* third transition state in the aqueous cleavage of the Si-N bond of Si(NH2)2(OH)-NHSiH3 (a cluster model of silicon nitride) by water (helped by NH4⁺), 3 further explicit waters, etchant at 1 mol/L, associative path; at this point: H transfer: B3LYP-D4/C-PCM internuclear distance of the scissile Si–N bond to the leaving group 2.016 Å, abs(ν$_{imag}$) 816 1/cm
* second transition state of H$_{3}$PO$_{4}$-aided water attack on the SiCN model cluster Si(CH$_{3}$)(NH$_{2}$)$_{2}$-NHSiH$_{3}$ in aqueous solution (Si–N cleavage pathway), 3 further explicit waters, etchant at 1 mol/L, associative path; at this point: 2 H transfers: B3LYP-D4/C-PCM internuclear distance of the scissile Si–N bond to the leaving group 1.748 Å, abs(ν$_{imag}$) 955 1/cm
* the third intermediate in the aqueous cleavage of the Si-N bond of Si(NH2)2F-NHSiH3 (a cluster model of silicon nitride) by H3PO4, 3 further explicit waters, etchant at 1 mol/L, associative path; at this point: adduct: B3LYP-D4/C-PCM internuclear distance of the scissile Si–N bond to the leaving group 1.762 Å
* second intermediate in the aqueous cleavage of the Si-N bond of Si(OH)2F-NHSiH3 (a cluster model of silicon nitride) by F⁻, 3 further explicit waters, etchant at 1 mol/L, associative path; at this point: adduct: B3LYP-D4/C-PCM internuclear distance of the scissile Si–N bond to the leaving group 1.984 Å
* transition state 1 of the Si(NH$_{2}$)$_{2}$F-NHSiH$_{3}$ + OH⁻ reaction in water (Si-N cleavage, silicon nitride cluster model), 1 further explicit water, etchant at 1 mol/L, associative path; at this point: Si-O forms: B3LYP-D4/C-PCM internuclear distance of the scissile Si–N bond to the leaving group 1.722 Å, abs(ν$_{imag}$) 141 1/cm, incipient Si–O bond length 2.655 Å, entering group–reaction centre–leaving group angle 84 deg
* product complex of the gas-phase reaction Si(CH3)3(N(CH3)2) + Si(OH)3(Si(OH)3) → Si(CH3)3(Si(OH)3) + Si(OH)3(N(CH3)2), singlet; second reactant: a molecular model of an oxygen vacancy, which is an Si-Si bond; surface modeled: silica: ωB97X-D3(BJ) r_Si–N (bond formed during the reaction) 1.72 Å, Mayer bond order (MBO) of the Si–N bond created during the reaction 1.05
* the third intermediate in the aqueous cleavage of the Si-N bond of Si(NH2)2(OH)-NHSiH3 (a cluster model of silicon nitride) by water (helped by NH3), 3 further explicit waters, etchant at 1 mol/L, associative path; at this point: adduct: B3LYP-D4/C-PCM internuclear distance of the scissile Si–N bond to the leaving group 2.016 Å
* fifth transition state in the aqueous cleavage of the Si-N bond of SiF3-N(SiH3)2 (a cluster model of silicon nitride) by water (helped by H2PO4⁻), 3 further explicit waters, etchant at 1 mol/L, associative path; at this point: Si-N breaks and H transfer: B3LYP-D4/C-PCM internuclear distance of the scissile Si–N bond to the leaving group 2.349 Å, abs(ν$_{imag}$) 173 1/cm